First-principles data

With transition-state theory on HSE06-D3(BJ)//r2SCAN+rVV10, we obtain for bis(cyclopentadienyl)dimethylhafnium adsorbed on a full inhibitor layer of acetic acid (bound by AcOH + OH* → C2H3O2* + H2O; 6.7 per nm²), less one molecule per cell, on amorphous HfO2 surface with an OH density of 6.7 nm⁻² (1.19 nm² cell, gas at 10 Pa) (remark: not checked against measurements; one patch of a glass that a learned potential made; with estimated vibrations) a log10 of the equilibrium fractional coverage by the intact molecule, ignoring reactions (250 °C) of -7.4.
With r2SCAN+rVV10, we obtain for a free-standing (110) film of 5 cation layers cut from rock salt (Fm-3m) ZnO (bare) (remark: not checked against measurements) a spacing between cation layers 1 and 2 (counted from the surface, mean of both faces) of 1.319 Å and a spacing between cation layers 2 and 3 (counted from the surface, mean of both faces) of 1.582 Å.
Calculations on CH2CHCH* → CHCHCH* + H* on the Si-terminated (10-11) surface of hexagonal MoSi2 with rev-vdW-DF2 (remark: this method missed its lab check) yield an activation barrier from the adsorbed reactant of 0.53 eV.
With r2SCAN+rVV10, we obtain for (0001)-oriented wurtzite Al0.67Sc0.33N between short-circuited nitrogen-terminated VN(111) electrodes (8 cation planes thick, ordered alloy with zigzag chains of the rarer cation, rock-salt VN strained to fit the film, abrupt single-domain model, at the interface that the polarization points away from) (remark: not checked against measurements; an electrode reconstructed) a distance from the film's outermost cations to the electrode's first plane of 2.47 Å, a buckling of the electrode's first plane of 0.28 Å, a Bader charge of the nearer half of the electrode of -0.05 e/nm², a mean Bader charge of the film's outermost N of -1.77 e and a greatest height of the film's N beyond its outermost cations of 0.84 Å.
With ωB97M-V//ωB97X-D3(BJ), we obtain for gaseous MoCpCl2⁺ (cation of: dichloro(cyclopentadienyl)molybdenum) a ground-state spin multiplicity of 3.
With ωB97M-V//PBE0-D3(BJ), we obtain for the gas-phase reaction VCl3Br → VCl3 + Br (remark: unsure, as CCSD(T) disagrees) a bond dissociation enthalpy at 298 K of 201.2 kJ/mol, a Gibbs energy of reaction at 298 K and 1 bar of 162 kJ/mol, a Gibbs energy of reaction at 500 K and 1 bar of 135 kJ/mol and a Gibbs energy of reaction at 700 K and 1 bar of 108 kJ/mol.
Calculations on the reaction 3 Ir(EtCp)(cod)(g) + 5 SiH3N(CH3)2(g) → Ir3Si5(s) + 3 cyclo[C(CHCH3)CHCHCHCH](g) + 3 CHCCCH(g) + 17/2 C2H2(g) + 5 HCN(g) + 28 H2(g) (cod: 1,5-cyclooctadiene) with ωB97M(2) with measured sublimation enthalpies and rev-vdW-DF2's formation energy of the solid (remark: the same calculation in ωB97M-V missed its lab check) yield a reaction enthalpy at 298 K of 43.25 eV.
With rev-vdW-DF2, we obtain for Au adatom on free-standing monolayer h-BN (remark: not checked against measurements) a formation energy when neutral (from fcc Au) of 2.99 eV.
Calculations on anatase TiO2 with 4 interstitial H and 1 Ti vacancy in 8 formula units (lowest arrangement found, stress-free, space group P1, the ideal anatase cell's axes a ≤ b) with DFT (LDA) (remark: not checked against measurements) yield a lattice constant a of 3.686 Å, a lattice constant b of 3.758 Å, a lattice constant c of 9.596 Å, a volume per formula unit of 33.22 Å³ and a largest deviation of a cell angle from 90° of 0.6 degrees.
With HSE06 on r2SCAN geometries, we obtain for an O atom (bonded to 4 In; 3.70 Å from the defect) at interstitial H (charge -1; as a hydroxyl; nearest metals In at 2.4 Å, In at 2.5 Å, In at 2.5 Å, In at 2.6 Å and In at 3.1 Å) in amorphous In-Ga-Zn-O (In:Ga:Zn = 10:1:1) (remark: such values missed their lab check; a learned potential made the glass; it may ionize in a larger cell; metals trap two of the electrons, and in HSE06 such forms are almost never as stable as charge +1; includes a lasting rearrangement of the glass) a quadrupole coupling C_Q of ¹⁷O of 2.50 MHz.
With DFT (r2SCAN), we obtain for a Zn atom (bonded to 4 O; 2.97 Å from the defect) at interstitial H (charge -1; as a hydroxyl; nearest metals Zn at 2.5 Å, Ga at 2.8 Å, In at 2.9 Å, Zn at 3.0 Å and Ga at 3.1 Å) in amorphous InGaZnO4 (cooled at 270 K/ps) (remark: not checked against measurements; a learned potential made the glass; metals trap two of the electrons, and in HSE06 such forms are almost never as stable as charge +1; includes a lasting rearrangement of the glass; without the cell's charged background, about 0.2 eV higher per unit of positive charge; with the core hole its sign may differ) an initial-state Zn 1s binding-energy shift (relative to its element's mean in the defect-free film) of 0.10 eV and an initial-state Zn 1s binding-energy shift (relative to the same atom without the defect) of -0.30 eV.
Calculations on the gas-phase reaction Cr(mmp)3 → Cr(mmp)2 + mmp (mmp: 1-methoxy-2-methyl-2-propoxo) with a collision-limit estimate on PBE0-D3(BJ) (remark: not checked against measurements) yield a log10 of an upper bound on the high-pressure rate constant in s⁻¹ (200 °C) of -10.2, a log10 of an upper bound on the high-pressure rate constant in s⁻¹ (300 °C) of -4.6 and a log10 of an upper bound on the high-pressure rate constant in s⁻¹ (400 °C) of -0.6.
With PBE0-D3(BJ)//ωB97X-D3(BJ), we obtain for gaseous IrS⁻ (triplet, anion of: iridium monosulfide) an electronic energy of the quintet relative to the triplet of 0.42 eV.
With r2SCAN+SOC + Boltzmann transport with a constant mean free path, we obtain for Lu5Ir2 in C2/c, No. 15 (r2SCAN structure, axes b < c < a) (remark: the same calculation in r2SCAN missed its lab check) an apparent carrier density from the size of the mean Hall coefficient at 295 K of 1.85 ×10²² cm⁻³ and a Hall mobility at 295 K per nm of mean free path of 0.778 cm²/(V s).
With hybrid DFT (HSE06), we obtain for interstitial Ag in alpha-quartz SiO2 in P3221 (net spin 1 μB at charge 0 and 0 μB at charge -1, in a metastable form at charge -1) (remark: one charge is never the lowest (negative U)) a mass-weighted displacement ΔQ between the charge states (0/-1) of 2.76 amu^½ Å and a largest displacement of an atom between the charge states (0/-1) of 0.26 Å.
Calculations on a C atom (in CH3; bonded to 3 H, and to 3 Ru of the surface) of reacted Hf(MeCp)2Me(OMe) (split into C13H17HfO (on Ru) and CH3 (on Ru)) on Ru(0001) (clean surface) (coverage 0.63 per nm²) with PBEsol ΔSCF on r2SCAN+rVV10 geometries (remark: not checked against measurements; other products may be lower) yield a core-level C 1s binding-energy shift (relative to C bonded to 3 H and Hf in gaseous Hf(MeCp)2Me(OMe), after adding the adsorbate-free surface's work function) of 1.23 eV.